We ran HSE06-D3//r2SCAN+rVV10 on OH on NH₂-functionalized α-cristobalite SiO₂(101) (4.9 NH₂ per nm²) (coverage 0.61 per nm², reacted: its O on 1 Si, H2N came loose from the slab, and in the surface 1 Si-N bond opened) (remark: not checked against measurements; the surface is metastable, as it has a lower form; other products may be lower) and found that its reactive adsorption energy from the gas (negative if exothermic) is -1.17 eV.
When a single In adatom on Ag(100) is calculated with DFT (PBEsol) (remark: the same calculation in r2SCAN+rVV10 missed its lab check on barriers), the adatom migration barrier for hopping in the most favorable direction is 0.353 eV and the energy barrier for the exchange mechanism with a surface atom is 0.633 eV.
When an O atom (bonded to 1 In and 2 Ga; 2.97 Å from the defect) at an O vacancy (charge +2; the missing O was bonded to 1 In and 3 Ga; nearest metals Ga at 1.8 Å, Ga at 2.3 Å, In at 2.8 Å, Ga at 3.2 Å and Ga at 3.5 Å) in amorphous In-Ga oxide (In:Ga = 1:2) is calculated with HSE06 on r2SCAN geometries (remark: such values missed their lab check; a learned potential made the glass), the ¹⁷O C_Q is 4.05 MHz.
We ran optB88-vdW on rev-vdW-DF2 geometries on an ordered monolayer of the phosphonic acid C12H27O3P (R-PO(OH)2 → RPO3H* + H*, R = dodecyl, H* on a surface anion) on bare RuO2(110) (remark: not checked against measurements; r2SCAN+rVV10's magnetism here may be an artefact; a small difference, which magnifies errors; at one density or more, not every molecule is bonded to the surface; at one density or more, protons moved, so the layer isn't quite the equation's product; at one density or more, without spin, though the layer may be magnetic; at one density or more, a proton has passed between the heads, so the equation gives their average form) and found that its differential reaction energy per molecule from 3.40 to 5.10 molecules/nm² (negative = favorable) is -2.7 eV.